{"compound": "NiGe(BO3)2", "space_group": "R-3", "method": "r2SCAN+U", "average volume per atom [Å^3/atom]": 8.6}
{"compound": "ordered Mg0.25Hg0.25Zn0.5S", "space_group": "I-42m", "method": "Boltzmann equation in the hybrid HSE06", "κC/(κP + κC) at 300 K (phonon BTE, HSE06) [%]": 2.43, "ratio of largest to smallest principal lattice thermal conductivity at 300 K from the phonon Boltzmann equation at the HSE06 level": 1.17, "smallest principal value of the lattice thermal conductivity tensor at 300 K (HSE06) [W/(m K)]": 4.38, "average phonon linewidth-to-frequency ratio at 300 K from the Boltzmann transport equation with HSE06 [%]": 1.67, "average lattice thermal conductivity at 300 K from the Boltzmann transport equation (HSE06) [W/(m K)]": 4.88}
{"compound": "In5Bi2Te (101) surface", "space_group": "I4/mcm", "method": "r2SCAN+rVV10", "surface formation energy [J/m2]": 0.41}
{"compound": "CaUPt2Ge2", "space_group": "Imm2", "method": "DFT-r2SCAN", "remark": "only rough, in a semimetal", "second-largest principal plasma energy ħω_p as a fraction of the largest": 0.75}
{"compound": "LaAg3S3", "space_group": "R-3", "method": "DFT-r2SCAN", "magnetic moment per atom [Bohr magnetons per atom]": 0.00}
{"compound": "ordered ZnTe0.5Se0.5", "space_group": "R3m", "system": "temperature: 300, grain: 20, mass of: Zn, mass: 24.3", "method": "Boltzmann equation in r2SCAN+rVV10, with Zn's mass set to 24.3", "share of κ_lat due to interband phonon tunnelling at 300 K (r2SCAN, Boltzmann equation, mass substitution on one element) [%]": 0.41, "Γ_4ph/Γ_total of heat-carrying phonons at 300 K (r2SCAN, BTE, mass of one element changed) [%]": 18.1, "κ-weighted median phonon MFP at 300 K with mass substitution on one element (Boltzmann transport, r2SCAN meta-GGA) [nm]": 132.2, "κL along a at 300 K (BTE, r2SCAN, one element's mass modified) [W/(m K)]": 19.42, "κL along b at 300 K (r2SCAN, phonon BTE, modified mass for one element) [W/(m K)]": 19.42, "lattice thermal conductivity along the c axis at 300 K (BTE, r2SCAN, one element's mass modified) [W/(m K)]": 16.71}
{"compound": "PrPd2Sn4", "space_group": "Pnma", "method": "r2SCAN+rVV10", "average volume per atom [Å^3/atom]": 22.7}
{"compound": "Nb2SnB", "space_group": "P63/mmc", "method": "the Boltzmann equation for a metal (on r2SCAN's electron-phonon coupling, with PBEsol's spin-orbit correction)", "electron mean free path λ at 300 K (r2SCAN, with any SOC correction) [nm]": 7.1, "ρph(300 K) from r2SCAN with any SOC correction [μΩ·cm]": 22.36, "electrical resistivity of a square nanowire 8 nm wide at 300 K (r2SCAN, with any SOC correction) [μΩ·cm]": 32.2, "electron mean free time in the Drude model at 300 K [fs]": 10.1, "ρ_max/ρ_min over directions (r2SCAN, SOC-corrected where applicable)": 1.50, "ρph(300 K) along the best-conducting direction (r2SCAN, SOC-corrected where applicable) [μΩ·cm]": 19.89}